{"formula": "LaIr2In2", "sg": "P4/nmm", "xc": "r2SCAN", "density [g/cm³]": 11.26, "energy above competing phases [meV/atom]": 117, "cohesive energy [eV/atom]": 5.09, "states at Fermi level [per eV per atom]": 0.46}
{"formula": "CuDyGa", "sg": "C2/m, monoclinic", "xc": "r2SCAN", "density [g/cm³]": 8.77, "energy above competing phases [meV/atom]": 26, "states at Fermi level [per eV per atom]": 0.47}
{"formula": "TbAl3(BO3)4", "sg": "R32", "xc": "r2SCAN", "density [g/cm³]": 4.38, "energy above competing phases [meV/atom]": -12}
{"formula": "Ge6Mg4Rh7", "sg": "Im-3m, cubic", "xc": "r2SCAN", "density [g/cm³]": 7.91, "energy above competing phases [meV/atom]": 15, "cohesive energy [eV/atom]": 4.60, "states at Fermi level [per eV per atom]": 0.42}
{"formula": "GeTh", "sg": "Pnma, orthorhombic", "xc": "r2SCAN", "density [g/cm³]": 9.78, "energy above competing phases [meV/atom]": 108, "cohesive energy [eV/atom]": 5.71, "states at Fermi level [per eV per atom]": 0.38, "lab value": "GeTh (NaCl type, Fm-3m): density = 9.15 g/cm³ (pycnometry)"}
{"formula": "O48Sc7Sr16TiW8", "sg": "P-1, triclinic", "xc": "r2SCAN+U", "density [g/cm³]": 6.43, "energy above competing phases [meV/atom]": 6}
{"formula": "Nb6O16Sr", "sg": "Amm2, orthorhombic", "xc": "r2SCAN", "density [g/cm³]": 5.04, "energy above competing phases [meV/atom]": 19, "cohesive energy [eV/atom]": 6.70}
{"formula": "BiO2Sc2", "sg": "I4/mmm, tetragonal", "xc": "r2SCAN+rVV10", "density [g/cm³]": 6.50, "energy above competing phases [meV/atom]": 13, "cohesive energy [eV/atom]": 6.16, "states at Fermi level [per eV per atom]": 0.11}
{"formula": "GaO6Sc3", "sg": "R-3, rhombohedral", "xc": "r2SCAN", "density [g/cm³]": 4.39, "energy above competing phases [meV/atom]": 11, "cohesive energy [eV/atom]": 6.58}
{"formula": "ordered MgSn0.5Ge0.5N2", "sg": "Pmn21, orthorhombic", "xc": "r2SCAN+rVV10", "density [g/cm³]": 4.85, "energy above competing phases [meV/atom]": 18, "cohesive energy [eV/atom]": 4.45}
{"formula": "Au2CdSe4Sn", "sg": "I-42m, tetragonal", "xc": "r2SCAN+rVV10", "density [g/cm³]": 7.19, "energy above competing phases [meV/atom]": 142, "cohesive energy [eV/atom]": 3.13, "states at Fermi level [per eV per atom]": 0.02}
{"formula": "GeRb3Te3", "sg": "C2/c, monoclinic", "xc": "r2SCAN+rVV10", "density [g/cm³]": 4.25, "energy above competing phases [meV/atom]": -63, "cohesive energy [eV/atom]": 2.97}
{"formula": "AgBa", "sg": "Pnma, orthorhombic", "xc": "r2SCAN", "density [g/cm³]": 5.60, "energy above competing phases [meV/atom]": -21, "states at Fermi level [per eV per atom]": 0.67, "lab value": "density = 5.68 g/cm³ (FeB type, X-ray diffraction)"}
{"formula": "Mn4Si4Zr3", "sg": "Immm, orthorhombic", "case": "nonmagnetic calculation", "xc": "r2SCAN", "density [g/cm³]": 6.31, "cohesive energy [eV/atom]": 4.90, "states at Fermi level [per eV per atom]": 0.711}
{"formula": "B24O48Sc7Ta", "sg": "P1, triclinic", "xc": "r2SCAN", "density [g/cm³]": 2.81, "energy above competing phases [meV/atom]": 76, "cohesive energy [eV/atom]": 6.82}
{"formula": "AlO6Ta2", "sg": "P42/mnm, tetragonal", "xc": "PBEsol", "density [g/cm³]": 8.38, "energy above competing phases [meV/atom]": 32}
{"formula": "AlCl8W", "sg": "Cmcm, orthorhombic", "xc": "r2SCAN", "density [g/cm³]": 2.86, "energy above competing phases [meV/atom]": 13, "cohesive energy [eV/atom]": 3.53}
{"formula": "AsBiNiO5", "sg": "P21/c, monoclinic", "xc": "r2SCAN+U", "density [g/cm³]": 6.49, "energy above competing phases [meV/atom]": 19}
{"formula": "Ga3LaMgO7", "sg": "Cmm2, orthorhombic", "xc": "r2SCAN", "density [g/cm³]": 4.98, "energy above competing phases [meV/atom]": 142, "cohesive energy [eV/atom]": 5.33}
{"formula": "BiRh2Sb", "sg": "P-6m2, hexagonal", "xc": "PBEsol", "density [g/cm³]": 11.30, "energy above competing phases [meV/atom]": 23, "states at Fermi level [per eV per atom]": 0.56}
{"formula": "oP10-B4Cr", "xc": "r2SCAN", "density [g/cm³]": 4.34, "energy above competing phases [meV/atom]": -61, "cohesive energy [eV/atom]": 5.92, "states at Fermi level [per eV per atom]": 0.07, "lab value": "density = 4.25 g/cm³ (orthorhombic)"}
{"formula": "NaO8V3", "sg": "P21/m, monoclinic", "xc": "r2SCAN", "density [g/cm³]": 3.39, "energy above competing phases [meV/atom]": -15, "cohesive energy [eV/atom]": 5.64}
{"formula": "Be4KP3", "sg": "P4/mmm, tetragonal", "xc": "r2SCAN", "density [g/cm³]": 2.22, "energy above competing phases [meV/atom]": -45, "cohesive energy [eV/atom]": 3.75}
{"formula": "Be32SSe31", "sg": "P-43m, cubic", "xc": "r2SCAN", "density [g/cm³]": 4.19, "energy above competing phases [meV/atom]": 1, "cohesive energy [eV/atom]": 4.12}
{"formula": "In2O6SnZn", "sg": "Ibca, orthorhombic", "xc": "r2SCAN+rVV10", "density [g/cm³]": 6.90, "energy above competing phases [meV/atom]": 27, "cohesive energy [eV/atom]": 4.60}
{"formula": "Nd2SnTe", "sg": "I41/amd", "xc": "r2SCAN", "density [g/cm³]": 6.78, "energy above competing phases [meV/atom]": -4, "states at Fermi level [per eV per atom]": 0.18}
{"formula": "trirutile CoO6Ta2", "xc": "r2SCAN", "density [g/cm³]": 8.35, "energy above competing phases [meV/atom]": -26, "cohesive energy [eV/atom]": 6.88}
{"formula": "V3C", "sg": "C2221", "xc": "r2SCAN", "density [g/cm³]": 5.88, "energy above competing phases [meV/atom]": 74, "cohesive energy [eV/atom]": 5.76, "states at Fermi level [per eV per atom]": 0.44}
{"formula": "Ba2O6TeZn", "sg": "Fm-3m, cubic", "xc": "r2SCAN", "density [g/cm³]": 6.93, "energy above competing phases [meV/atom]": -41, "cohesive energy [eV/atom]": 4.69}
{"formula": "FeCr2Te4", "sg": "C2/m", "xc": "r2SCAN", "density [g/cm³]": 6.50, "energy above competing phases [meV/atom]": 52, "cohesive energy [eV/atom]": 3.27, "states at Fermi level [per eV per atom]": 0.30}
{"formula": "NbPV", "sg": "Pnma, orthorhombic", "xc": "r2SCAN", "density [g/cm³]": 6.94, "energy above competing phases [meV/atom]": -87, "cohesive energy [eV/atom]": 5.82, "states at Fermi level [per eV per atom]": 0.60}
{"formula": "Rh4SrZn8", "sg": "I4/mmm, tetragonal", "xc": "r2SCAN", "density [g/cm³]": 8.29, "energy above competing phases [meV/atom]": 31, "cohesive energy [eV/atom]": 3.12, "states at Fermi level [per eV per atom]": 0.34}